Compound & Case & Functional & Remark & Ga 1s binding energy shift in the initial-state approximation, relative to the Ga mean in the pristine film [eV] & Defect-induced initial-state shift in the Ga 1s binding energy of the same atom [eV] \\
\hline
amorphous In-Ga-Zn oxide (In:Ga:Zn = 2:1:2) & Ga atom (bonded to 4 O; 3.59 Å from the defect) at interstitial H (charge -1; as a hydroxyl; nearest metals In at 2.7 Å, Zn at 2.7 Å, Zn at 2.7 Å, Ga at 2.9 Å and Zn at 3.0 Å) & DFT (r2SCAN) & not checked against measurements; a learned potential made the glass; metals trap two of the electrons, and in HSE06 such forms are almost never as stable as charge +1; includes a lasting rearrangement of the glass; without the cell's charged background, about 0.2 eV higher per unit of positive charge; with the core hole its sign may differ & -0.01 & 0.01 \\
a-Ga-Zn-O (cation ratio Ga:Zn = 1:1) & Ga atom (bonded to 4 O; 3.96 Å from the defect) at interstitial H (charge -1; as a hydroxyl; nearest metals Zn at 2.2 Å, Zn at 2.3 Å, Ga at 2.4 Å, Ga at 2.5 Å and Zn at 2.6 Å) & DFT (r2SCAN) & not checked against measurements; a learned potential made the glass; metals trap two of the electrons; includes a lasting rearrangement of the glass; without the cell's charged background, about 0.2 eV higher per unit of positive charge; with the core hole its sign may differ & 0.23 & -0.03 \\
amorphous mixed oxide of indium, gallium and zinc in the atomic proportions 1:2:1 & Ga atom (bonded to 4 O; 3.13 Å from the defect) at an O vacancy holding two H (charge 0; as two H on metals; the missing O was bonded to 2 Ga and 1 Zn; nearest metals Ga at 1.7 Å, Zn at 2.6 Å, Ga at 2.6 Å, Ga at 3.1 Å and Ga at 3.1 Å) & DFT (r2SCAN) & not checked against measurements; a learned potential made the glass; includes a lasting rearrangement of the glass; with the core hole its sign may differ & 0.18 & 0.10 \\
amorphous In-Ga-Zn oxide (In:Ga:Zn = 2:1:3) & Ga atom (bonded to 4 O; 3.69 Å from the defect) at an O vacancy (charge +2; the missing O was bonded to 2 In and 2 Zn; nearest metals Zn at 2.1 Å, In at 2.3 Å, In at 2.3 Å, Zn at 2.4 Å and Zn at 3.5 Å) & DFT (r2SCAN) & not checked against measurements; a learned potential made the glass; without the cell's charged background, about 0.2 eV higher per unit of positive charge; with the core hole its sign may differ & 0.24 & 0.02 \\
a-In-Ga-O (cation ratio In:Ga = 1:5) & Ga atom (bonded to 4 O; 3.93 Å from the defect) at an O vacancy holding one H (charge -1; as H on metal; the missing O was bonded to 1 In and 2 Ga; nearest metals In at 1.9 Å, Ga at 2.0 Å, Ga at 2.8 Å, Ga at 3.5 Å and Ga at 3.6 Å) & DFT (r2SCAN) & not checked against measurements; a learned potential made the glass; it may ionize in a larger cell; metals trap two of the electrons, and in HSE06 such forms are almost never as stable as charge +1; without the cell's charged background, about 0.2 eV higher per unit of positive charge; with the core hole its sign may differ & -0.20 & -0.31 \\
amorphous InGaZnO4 (cooled at 3 K/ps) & Ga atom (with a share of the trapped electrons; neighbours O at 1.88, 1.89 and 1.92 Å; nearest metal Ga at 2.60 Å; 1.68 Å from the defect) at an O vacancy with one H 3.7 Å away (charge -1; as H on metal; the missing O was bonded to 1 In, 1 Ga and 2 Zn; the metals nearest to the vacant site are Ga at 1.2 Å, Ga at 1.7 Å, Ga at 2.8 Å, Zn at 3.0 Å and In at 3.3 Å) & DFT (r2SCAN) & not checked against measurements; a learned potential made the glass; it may ionize in a larger cell; metals trap two of the electrons, and in HSE06 such forms are almost never as stable as charge +1; without the cell's charged background, about 0.2 eV higher per unit of positive charge; with the core hole its sign may differ & -0.37 & -0.21 \\
amorphous In-Ga-Zn oxide (In:Ga:Zn = 1:4:1) & Ga atom (neighbours O at 1.82, 1.84, 1.96, 2.07 and 2.26 Å; nearest metal Zn at 2.97 Å; 2.34 Å from the defect) at interstitial H (charge +1; as a hydroxyl; nearest metals Ga at 2.3 Å, Zn at 2.4 Å, Zn at 2.4 Å, Ga at 2.7 Å and Ga at 3.0 Å) & DFT (r2SCAN) & not checked against measurements; a learned potential made the glass; without the cell's charged background, about 0.2 eV higher per unit of positive charge; with the core hole its sign may differ & 0.41 & 0.37 \\
amorphous Ga-Zn oxide (Ga:Zn = 1:2) & Ga atom (bonded to 4 O; 3.41 Å from the defect) at an O vacancy holding one H (charge +1; as H on metal; the missing O was bonded to 1 Ga and 2 Zn; nearest metals Ga at 1.8 Å, Zn at 1.9 Å, Zn at 2.6 Å, Zn at 3.4 Å and Ga at 3.4 Å) & DFT (r2SCAN) & not checked against measurements; a learned potential made the glass; without the cell's charged background, about 0.2 eV higher per unit of positive charge; with the core hole its sign may differ & 0.36 & 0.07 \\
amorphous form of Ga₂O₃ & Ga atom (bonded to 4 O; 3.30 Å from the defect) at interstitial H (charge +1; as a hydroxyl; nearest metals Ga at 2.4 Å, Ga at 2.7 Å, Ga at 3.1 Å, Ga at 3.3 Å and Ga at 3.3 Å) & DFT (r2SCAN) & not checked against measurements; a learned potential made the glass; without the cell's charged background, about 0.2 eV higher per unit of positive charge; with the core hole its sign may differ & 0.02 & 0.00 \\
amorphous mixed oxide of indium, gallium and zinc in the atomic proportions 1:3:6 & Ga atom (bonded to 4 O; 3.95 Å from the defect) at interstitial H (charge -1; as H on metal; nearest metals Zn at 1.7 Å, Ga at 1.9 Å, Zn at 2.1 Å, Ga at 2.4 Å and Zn at 2.9 Å) & DFT (r2SCAN) & not checked against measurements; a learned potential made the glass; usually not the lowest form at this charge; without the cell's charged background, about 0.2 eV higher per unit of positive charge; with the core hole its sign may differ & 0.35 & -0.30 \\
amorphous mixed oxide of indium, gallium and zinc in the atomic proportions 3:2:1 & Ga atom (bonded to 4 O; 2.92 Å from the defect) at interstitial H (charge -1; as H on metal; nearest metals Ga at 1.6 Å, Zn at 1.8 Å, Ga at 2.9 Å, Ga at 3.2 Å and In at 3.4 Å) & DFT (r2SCAN) & not checked against measurements; a learned potential made the glass; usually not the lowest form at this charge; without the cell's charged background, about 0.2 eV higher per unit of positive charge; with the core hole its sign may differ & -0.20 & -0.16 \\
amorphous mixed oxide of indium, gallium and zinc in the atomic proportions 1:3:2 & Ga atom (bonded to 4 O; 3.78 Å from the defect) at interstitial H (charge +1; as a hydroxyl; nearest metals Ga at 2.4 Å, Zn at 2.6 Å, Ga at 2.7 Å, Ga at 2.9 Å and Zn at 3.0 Å) & DFT (r2SCAN) & not checked against measurements; a learned potential made the glass; without the cell's charged background, about 0.2 eV higher per unit of positive charge; with the core hole its sign may differ & -0.17 & 0.02 \\
amorphous In-Ga-Zn oxide (In:Ga:Zn = 5:1:3) & Ga atom (bonded to 5 O; to 4 O without the defect; 2.76 Å from the defect) at interstitial H (charge -1; as a hydroxyl; nearest metals Zn at 2.3 Å, In at 2.6 Å, Ga at 2.8 Å, In at 2.9 Å and Zn at 3.0 Å) & DFT (r2SCAN) & not checked against measurements; a learned potential made the glass; it may ionize in a larger cell; metals trap two of the electrons, and in HSE06 such forms are almost never as stable as charge +1; without the cell's charged background, about 0.2 eV higher per unit of positive charge; with the core hole its sign may differ & -0.29 & -0.40 \\
a-Ga-Zn-O (cation ratio Ga:Zn = 2:1) & Ga atom (bonded to 4 O; 2.50 Å from the defect) at an O vacancy (charge +2; the missing O was bonded to 3 Ga; nearest metals Ga at 2.0 Å, Ga at 2.5 Å, Ga at 3.1 Å, Ga at 3.5 Å and Ga at 3.5 Å) & DFT (r2SCAN) & not checked against measurements; a learned potential made the glass; without the cell's charged background, about 0.2 eV higher per unit of positive charge; with the core hole its sign may differ & -0.05 & -0.12 \\
a-In-Ga-O (cation ratio In:Ga = 2:1) & Ga atom (bonded to 4 O; 2.32 Å from the defect) at interstitial H (charge -1; as H on metal; nearest metals In at 1.9 Å, In at 1.9 Å, Ga at 2.3 Å, In at 3.2 Å and Ga at 3.3 Å) & DFT (r2SCAN) & not checked against measurements; a learned potential made the glass; usually not the lowest form at this charge; without the cell's charged background, about 0.2 eV higher per unit of positive charge; with the core hole its sign may differ & 0.41 & 0.13 \\
a-In-Ga-O (cation ratio In:Ga = 1:2) & Ga atom (bonded to 6 O; to 5 O without the defect; 3.01 Å from the defect) at an O vacancy holding one H (charge +1; as H on metal; the missing O was bonded to 1 In and 2 Ga; nearest metals Ga at 1.8 Å, Ga at 1.9 Å, In at 2.1 Å, Ga at 3.0 Å and Ga at 3.3 Å) & DFT (r2SCAN) & not checked against measurements; a learned potential made the glass; without the cell's charged background, about 0.2 eV higher per unit of positive charge; with the core hole its sign may differ & -0.17 & -0.19 \\
a-Ga-Zn-O (cation ratio Ga:Zn = 5:1) & Ga atom (bonded to 5 O; to 4 O without the defect; 2.53 Å from the defect) at interstitial H (charge -1; as a hydroxyl; nearest metals Ga at 2.5 Å, Zn at 2.6 Å, Ga at 2.7 Å, Zn at 2.8 Å and Ga at 3.0 Å) & DFT (r2SCAN) & not checked against measurements; a learned potential made the glass; metals trap two of the electrons; without the cell's charged background, about 0.2 eV higher per unit of positive charge; with the core hole its sign may differ & -0.18 & 0.10 \\
amorphous mixed oxide of indium, gallium and zinc in the atomic proportions 2:3:1 & Ga atom (bonded to 4 O; 2.82 Å from the defect) at interstitial H (charge +1; as a hydroxyl; nearest metals Ga at 2.5 Å, In at 2.6 Å, Zn at 2.7 Å, In at 2.8 Å and Ga at 2.8 Å) & DFT (r2SCAN) & not checked against measurements; a learned potential made the glass; without the cell's charged background, about 0.2 eV higher per unit of positive charge; with the core hole its sign may differ & -0.03 & -0.03 \\
amorphous Ga-Zn oxide (Ga:Zn = 1:5) & Ga atom (bonded to 4 O; 2.49 Å from the defect) at an O vacancy (charge +2; the missing O was bonded to 1 Ga and 3 Zn; nearest metals Zn at 1.8 Å, Zn at 2.1 Å, Zn at 2.3 Å, Ga at 2.5 Å and Zn at 3.2 Å) & DFT (r2SCAN) & not checked against measurements; a learned potential made the glass; without the cell's charged background, about 0.2 eV higher per unit of positive charge; with the core hole its sign may differ & 0.21 & 0.32 \\
amorphous mixed oxide of indium, gallium and zinc in the atomic proportions 1:1:4 & Ga atom (bonded to 5 O; to 4 O without the defect; 2.71 Å from the defect) at interstitial H (charge -1; as a hydroxyl; nearest metals Zn at 2.4 Å, Ga at 2.6 Å, Zn at 2.6 Å, Ga at 2.7 Å and Zn at 2.8 Å) & DFT (r2SCAN) & not checked against measurements; a learned potential made the glass; the structure isn't a minimum in HSE06; it may ionize in a larger cell; metals trap two of the electrons, and in HSE06 such forms are almost never as stable as charge +1; includes a lasting rearrangement of the glass; without the cell's charged background, about 0.2 eV higher per unit of positive charge; with the core hole its sign may differ & 0.17 & 0.13 \\
amorphous mixed oxide of indium, gallium and zinc in the atomic proportions 3:1:1 & Ga atom (bonded to 4 O; to 5 O without the defect; 3.26 Å from the defect) at interstitial H (charge +1; as a hydroxyl; nearest metals Zn at 2.3 Å, Zn at 2.5 Å, In at 2.6 Å, In at 2.8 Å and In at 2.8 Å) & DFT (r2SCAN) & not checked against measurements; a learned potential made the glass; includes a lasting rearrangement of the glass; without the cell's charged background, about 0.2 eV higher per unit of positive charge; with the core hole its sign may differ & 0.20 & 0.19 \\
amorphous mixed oxide of indium, gallium and zinc in the atomic proportions 2:1:1 & Ga atom (bonded to 4 O; 3.85 Å from the defect) at an O vacancy with one H 3.7 Å away (charge -1; as H on metal; the missing O was bonded to 1 In, 1 Ga and 1 Zn; the metals nearest to the vacant site are In at 2.2 Å, In at 2.6 Å, Ga at 3.3 Å, Zn at 3.6 Å and Ga at 3.8 Å) & DFT (r2SCAN) & not checked against measurements; a learned potential made the glass; it may ionize in a larger cell; metals trap two of the electrons, and in HSE06 such forms are almost never as stable as charge +1; includes a lasting rearrangement of the glass; without the cell's charged background, about 0.2 eV higher per unit of positive charge; with the core hole its sign may differ & 0.04 & 0.03 \\
amorphous mixed oxide of indium, gallium and zinc in the atomic proportions 1:1:2 & Ga atom (bonded to 6 O; 3.65 Å from the defect) at interstitial H (charge +1; as a hydroxyl; nearest metals Zn at 2.5 Å, Zn at 2.5 Å, In at 2.7 Å, In at 2.7 Å and In at 2.7 Å) & DFT (r2SCAN) & not checked against measurements; a learned potential made the glass; includes a lasting rearrangement of the glass; without the cell's charged background, about 0.2 eV higher per unit of positive charge; with the core hole its sign may differ & -0.29 & -0.06 \\